Crystal, Space group, System, Theory, Remark, a_iso(⁹¹Zr) [MHz]
monoclinic ZrO2, -, "oxygen-site carbon neighboring zirconium-site germanium, charge -1, spin 1/2, on the O site with 4 Zr at a mean 2.21 Å, about C1 symmetry, nucleus: Zr with 6 O at 2.05 to 2.30 Å and 1 C at 2.37 Å, 2.37 Å from the atom with the most spin", DD-PBE0 on HSE06 geometries, this charge is never the stable one; the isotropic part is numerically unsure by about 3 MHz; the isotropic part lacks core polarization, -62.9
ordered Hf0.5Zr0.5O2, "Pc, monoclinic", "hafnium-site aluminum neighboring oxygen-site nitrogen, polar orthorhombic phase, Hf and Zr in alternate (001) planes, charge +3, spin 1/2, on the O site with 2 Hf and 1 Zr at a mean 2.11 Å, about C1 symmetry, nucleus: Zr with 7 O at 2.05 to 2.32 Å, 3.11 Å from the atom with the most spin", PBEsol on HSE06 geometries, the isotropic part is numerically unsure by about 3 MHz; the isotropic part lacks core polarization, -14.6
zircon-type ZrSiO4, -, "oxygen-site fluorine neighboring a hydrogen interstitial defect, charge +1, spin 1/2, about C1 symmetry, nucleus: Zr with 7 O at 2.12 to 2.49 Å and 1 F at 2.35 Å, with the most spin", PBEsol on HSE06 geometries, "hardly checked against measurements for such a metal; this charge is never the stable one; much of the isotropic part may be the PAW potential's error; the isotropic part is numerically unsure by about 3 MHz; the orbital term is left out, and may be large; the isotropic part lacks core polarization", 98.0